DFT results

| compound | symmetry | system | method | remark | result | lab value |
|---|---|---|---|---|---|---|
| CaH2Te2 | P-3m1 | - | AFQMC | - | cohesive energy 2.820 eV/atom | - |
| TlSbF₆ | R-3, no. 148 | - | DFT (PBEsol) | - | volume 16.3 Å³/atom | - |
| AuNiSn | P-62m, no. 189 | - | DFT (PBEsol) | - | volume 16.5 Å³/atom | - |
| Li2MgF4 | Cmmm | - | PET-MAD-S 1.6+D3(BJ) (machine-learned potential) | - | bulk modulus 55 GPa | - |
| In₂Se₅ | Cc, no. 9 | under uniaxial strain of -3% in the [100] direction, other dimensions fixed | HLE16 | - | hole mass (harmonic mean over directions) 1.805 m_e | - |
| HgBrI | Cmc2₁, no. 36 | under 2 GPa | rev-vdW-DF2 | - | volume 31.6 Å³/atom | - |
| Ti₇Mo₆ | R-3m, no. 166 | +1.5% biaxial strain in (0001), no Poisson relaxation | OFR2 | - | calculated band gap 0.00 eV | - |
| BaHfS4 | C2/c | - | SevenNet-l3i5 (machine-learned potential) | - | shear modulus (Hill average) 8.53 GPa; Young's modulus (Hill average) 23.02 GPa; Poisson's ratio (Hill average) 0.349; longitudinal speed of sound in a polycrystal 3.043 km/s; transverse speed of sound in a polycrystal 1.464 km/s; elastic Debye temperature 156.2 K | - |
| CoPt₃ | Pm-3m, no. 221 | moments at tetrahedral angles | AM05 | - | density of states within about 0.4 eV of the Fermi level 1.550 states/eV per atom; largest spin moment on one atom 1.880 μB; energy relative to the parallel start 72.60 meV per Co atom | CoPt3 (Cu3Au type, Pm-3m): ordered moment = 1.64 μB (for Co, atomically ordered) |
| Pb₂SnZrO₆ | P4/mmm, no. 123 | - | r2SCAN meta-GGA | - | volume 14.0 Å³/atom | - |
| ZnSc₂O | R-3m, no. 166 | - | DFT-LDA | - | elastic constant C13 76.87 GPa; elastic constant C33 199.7 GPa; elastic constant C44 70.31 GPa; Poisson's ratio (Hill average) 0.271; longitudinal speed of sound in a polycrystal 6.424 km/s; transverse speed of sound in a polycrystal 3.599 km/s | - |
| PtTa₂O₆ | P4₂/mnm, no. 136 | - | rSCAN | doubtful: it includes the strain energy of another functional's geometry | formation energy -2.31 eV/atom | - |
| Au2NiSn | R3m | +5.4% shear strain between [1-100] and [0001] | r2SCAN meta-GGA | - | mean distance to the nearest neighbour 2.570 Å; shortest distance from Au to its first shell of neighbours 2.585 Å; longest distance from Au to its first shell of neighbours 3.026 Å | - |
| MgBiSeS | R3m | - | DFT (PBEsol) | - | formation energy -0.65 eV/atom | - |
| Rb₂CuVCl₆ | P-3m1, no. 164 | - | r2SCAN meta-GGA | - | largest spin moment on one atom 1.957 μB | - |
| CoRu₂Cu | P4/mmm, no. 123 | - | DFT (PBEsol) | - | lowest optical phonon at the zone centre (negative if imaginary) 128.6 cm⁻¹ | - |